Computed values

compound & space group & system & theory & compression modulus [GPa] & experiment \\
\hline
Pr$_3$Ru$_2$O$_8$ & P4/mmm & - & r²SCAN & 139 & - \\
PaHfW & P3m1 & - & r²SCAN & 142 & - \\
Ca(BrO$_3$)$_2$ & P$\bar{3}$ & - & r²SCAN & 27 & - \\
Cu$_{12}$Fe$_{17}$RuO$_{40}$ & C2/m & - & r²SCAN & 170 & - \\
phosphoric anhydride & Pnma & - & r2SCAN+rVV10 & 47 & P2O5 (amorphous): bulk modulus = 24.8 GPa (293 K) \\
silicon(IV) oxide & C2/m & - & r2SCAN+U+rVV10 & 33 & SiO2 (amorphous): bulk modulus = 38 GPa (293 K) \\
Sr$_3$PbSe$_4$ & Pm$\bar{3}$m & - & r2SCAN+rVV10 & 48 & - \\
fluorite-type plumbic oxide & - & - & r2SCAN+rVV10 & 169 & bulk modulus = 181 GPa (CaF2 type) \\
MgFeGe & P4/nmm & - & GGA-PBEsol & 97 & - \\
CrTi$_3$Se$_6$S$_2$ & P$\bar{3}$m1 & - & r2SCAN+rVV10 & 42 & - \\
Lu$_2$Co$_3$Ru & P6$_3$/mmc & without spin polarization & r²SCAN & 169 & - \\
VRu$_3$Si$_2$ & P4/nmm & - & r²SCAN & 272 & - \\
Mn2Ni5Ga & I4/mmm & - & r²SCAN & 173 & - \\
CrCoRuSi & F-43m & - & r²SCAN & 250 & - \\
ordered Mg$_{0.8}$Cd$_{0.2}$S & I$\bar{4}$m2 & - & r²SCAN & 60 & - \\
MnAl$_3$N$_4$ & P3m1 & - & r²SCAN & 196 & - \\
SrRhCu & Imma & - & r²SCAN & 90 & - \\
NaInO2 & R-3m & - & r²SCAN & 105 & - \\
ZrTi$_2$Nb$_2$N$_5$ & P$\bar{6}$m2 & - & r²SCAN & 297 & - \\
NiMnF$_4$ & I4$_1$md & - & r2SCAN+U & 109 & - \\
titanium(IV) fluoride & P6$_3$/m & - & r2SCAN+U+rVV10 & 24 & - \\
ordered MoFeGe$_{0.25}$Si$_{0.75}$ & Pm & - & r²SCAN & 203 & - \\
Sr$_2$Bi$_3$RuO$_{12}$ & C2 & - & r²SCAN & 86 & - \\
SrFe$_4$V$_2$O$_{12}$ & R$\bar{3}$ & - & r2SCAN+U & 135 & - \\